DFT results

C2N4O4S3 (C2/c), external pressure of 3 GPa by SCAN+rVV10 => electron effective mass 2.66 m_0